Simulation summary

| crystal | symmetry | functional | result |
|---|---|---|---|
| rhombohedral LaAlB₂O₆ | R3̄ | SevenNet-0 (machine-learned potential) | c44 43.89 GPa; Poisson's ratio from the Hill-averaged bulk and shear moduli 0.317; longitudinal wave velocity of the polycrystalline aggregate 7.086 km s⁻¹; shear sound speed (polycrystalline) 3.665 km s⁻¹; Debye characteristic temperature from elastic data 553.8 K |
| VPd | P4/nmm | PET-OMat-S (machine-learned potential) | c44 48.25 GPa; Poisson's ratio from the Hill-averaged bulk and shear moduli 0.428 |
| tetragonal LaLuCu₂O₂Te₂ | P4mm | MACE-MPA-0 (machine-learned potential) | c44 3.59 GPa; Poisson's ratio from the Hill-averaged bulk and shear moduli 0.395 |
| trigonal W₂TiCuAl₈ intermetallic | P312 | MACE-MPA-0 (machine-learned potential) | c44 72.32 GPa; Poisson's ratio from the Hill-averaged bulk and shear moduli 0.309; longitudinal wave velocity of the polycrystalline aggregate 5.893 km s⁻¹; shear sound speed (polycrystalline) 3.096 km s⁻¹; Debye characteristic temperature from elastic data 417.3 K |